Calculated properties

| Compound | Symmetry | System | Method | Remark | Result |
|---|---|---|---|---|---|
| pristine Ag(111) | - | band of the symmetric N-C stretch of CH3 bonded to N (one mode per cell) at the reacting site after the step SiMe3(NMe2) → SiMe3* + NMe2*, supercell cross-section 1.2 nm² | r²SCAN+rVV10 | such values missed their lab check in r2SCAN+rVV10; the product may have lower forms | band position (harmonic approximation) 922 cm-1; harmonic vibrational frequency upon H-to-D isotopic substitution 808 cm-1 |
| H added to a regular As-As bond near the interface of Al2O3 on the As-terminated (001) face of GaAs | - | in the GaAs, 1.0 Å away from interface 1 with Al2O3, top (001) face, arsenic termination | r2SCAN | one site in one model; not checked against measurements | E_b(H) at constant q = 0 (vs. free H atom, E_b > 0 means bound) 1.72 eV; E_b(H) at constant q = -1 (vs. free H atom, E_b > 0 means bound) 2.90 eV; BE w.r.t. free H atom (positive = bound, midgap E_F in GaAs) 2.11 eV; H binding energy relative to the gas-phase atom (positive when bound, electron chemical potential at the GaAs CBM) 2.54 eV |
| wurtzite zinc oxide | P63mc | Zn vacancy next to N on the O site (V_Zn–N_O), net spin moment: 1 μB for charge +2, 2 μB for charge +1 | r2SCAN | one charge is never the lowest (negative U); the same atoms are lower as another defect; it has rearranged away from the named sites; the carrier changes its orbital on the way; one vibration describes it poorly; from an extrapolated curve; such barriers missed their lab check, and real ones can be far lower | classical barrier to electron trapping by the defect in charge state +2, from configuration-coordinate curves 1.36 eV; Marcus electron-capture barrier, q = +2 0.18 eV; classical activation energy for hole capture at charge +1, from the CC diagram 0.75 eV; Marcus barrier for hole capture in charge state +1 0.34 eV |
| IrF6 on the Si-terminated IrSi(011) surface (axes b < a < c) with a precoverage of 19.1 Ir per nm² | - | cell cross-section 1.57 nm^2 | rev-vdW-DF2 | this method missed its lab check on clean surfaces | adsorption energy E_ads (negative = bound) -2.42 eV |
| (In, La)-codoped w-AlN with In on 12.5% and La on 12.5% of cation sites | - | zero stress, one Al36In6La6N48 SQS supercell, coherent switching path through the planar layered-hexagonal structure | r²SCAN+rVV10 | - | V/N_cation at the transition state 23.51 Å3; c/a ratio at the transition state 1.334; calculated bandgap energy (at the transition state) 1.9 eV |
| α-alumina | R-3c | Ga on the Al site next to C on the O site (Ga_Al–C_O), charge -1, spin 1/2, about C1 symmetry, nucleus: C with 1 Ga at 1.86 Å and 3 Al at 1.89 to 1.98 Å, part of the defect and with the most spin | PBEsol on HSE06 geometries | - | isotropic HFCC for ¹³C 38.5 MHz; dipolar ¹³C hyperfine coupling constant T (A∥ = a_iso + 2T) 62.4 MHz; Voronoi spin population of the atom 0.700 electrons |
| thermal ALD of Rh on Rh(111) from [RhCl(PF3)2]2, then HCHO | - | doses: 10 Pa for 2 s then 100 Pa for 10 s, with 5 s purges | a mean-field microkinetic model on rev-vdW-DF2 (worse than guessing on published processes) | this model missed its lab check; unlimited, CVD-like growth from an endless supply of gas, with solid Rh2P favoured | net Rh loading per cycle at T = 400 °C 2.0 atoms/nm² |
| c-indium oxide | - | O self-interstitial next to Mo on the In site (O_i–Mo_In), charge 0, C1 symmetry, local vibrational mode: the 3rd highest of 6, mostly of atoms other than the defect's O | r2SCAN | - | mode kinetic energy fraction on O at 2.31 Å from the defect's O 0.42; mode kinetic energy fraction on O at 2.49 Å from the defect's O 0.23; mode kinetic energy fraction on the defect O 0.09; mode kinetic energy fraction on O at 2.39 Å from the defect's O 0.08; kinetic energy distribution (KED) fraction for one oxygen atom in the vicinity of the defect 0.02 |
| OH-terminated α-cristobalite SiO2(101) with 4.9 single Si-OH groups per nm² | - | band of the symmetric N-C stretch of CH3 bonded to N (3 modes per cell) at the reacting site after the step Mg-O-H* + Hf(NMe2)4 → Mg-O-Hf(NMe2)3* + HNMe2 (earlier: MgCp2 binds at O-H and loses Cp as CpH, then H2O replaces the grafted group's Cp with OH, releasing CpH), supercell cross-section 1.6 nm² | rev-vdW-DF2 | the product may have lower forms | mean bond distance of the stretching bonds 1.461 angstrom |
| monoclinic gallium oxide | - | N on the O site next to Li on the Ga site (N_O–Li_Ga), charge +2, spin 1/2, on the Ga site with 4 O at a mean 1.84 Å and the O site with 3 Ga at a mean 1.87 Å, about C1 symmetry, nucleus: Li with 4 O at 1.73 to 2.12 Å, 1 N at 2.15 Å and 1 Ga at 2.42 Å, part of the defect, 2.15 Å from the atom with the most spin | HSE06 | - | ⁷Li A-tensor eigenvalue with the smallest absolute value -1.66 MHz; intermediate-magnitude principal component of the ⁷Li HFC tensor -7.21 MHz; A(⁷Li) principal value (largest in magnitude) -9.85 MHz |
| amorphous indium-gallium oxide (1:2 In:Ga) | - | Ga atom (bonded to 5 O; 2.95 Å from the defect) at an O vacancy with one H 3.4 Å away (charge +1; as H on metal; the missing O was bonded to 1 In and 3 Ga; the metals nearest to the vacant site are Ga at 1.8 Å, Ga at 2.0 Å, Ga at 2.2 Å, In at 2.7 Å and Ga at 3.3 Å) | LAK on r²SCAN geometries | such values missed their lab check; a learned potential made the glass | gallium-71 quadrupolar coupling C_Q 11.2 MHz |
| Sb at the Σ13 (510)[001] STGB in bcc Mo | - | solute at the most compressed Mo site of the GB, 1 atom per 0.76 nm² | r2SCAN | this method missed its lab check | energy change on moving the solute from a substitutional site in bulk Mo to the segregation site -0.19 eV |